{"compound": "monoclinic HfO2", "space_group": "P2_1/c", "system": "indium–vacancy defect pair (In(Hf)–V(O)), charge +2, spin 1/2, on the O site with 3 Hf at a mean 2.08 Å, about C1 symmetry, nucleus: Hf with 7 O at 2.04 to 2.27 Å, 2.27 Å from the atom with the most spin", "method": "r2SCAN on HSE06 geometries", "integrated spin magnetization in the atom's Voronoi volume [electrons]": -0.012}
{"compound": "4H-SiC", "space_group": "P63mc", "system": "O on C's site next to a vacancy of Si, 4H polytype, charge +1, spin 3/2, on the hexagonal site of C and the quasi-cubic site of Si, about Cs symmetry, nucleus: C with 4 Si at 1.88 to 1.90 Å, 2.9 Å from the atom with the most spin, mean of 4 alike", "method": "r2SCAN on HSE06 geometries", "remark": "a state with opposed spins is lower; not HSE06's ground state", "integrated spin magnetization in the atom's Voronoi volume [electrons]": 0.047}
{"compound": "diamond cubic Si", "system": "boron–iron defect pair (B(Si)–Fe(i)), charge +1, spin 2, about Cs symmetry, nucleus: Si with 1 B at 2.10 Å and 3 Si at 2.39 Å, 4.27 Å from the atom with the most spin", "method": "hybrid DFT (HSE06)", "integrated spin magnetization in the atom's Voronoi volume [electrons]": 0.025, "s-orbital spin population in the atom's PAW sphere [electrons]": 0.004, "PAW-sphere p spin population of the atom [electrons]": 0.010, "integrated d spin density inside the atomic PAW sphere [electrons]": 0.002}
{"compound": "beta-Si3N4", "space_group": "P6_3/m", "system": "phosphorus–phosphorus defect pair (P(Si)–P(Si)), charge -1, spin 1/2, about C1 symmetry, nucleus: Si with 4 N at 1.73 to 1.75 Å, 2.88 Å from the atom with the most spin", "method": "PBEsol on HSE06 geometries", "remark": "this charge is never the stable one", "integrated spin magnetization in the atom's Voronoi volume [electrons]": 0.019}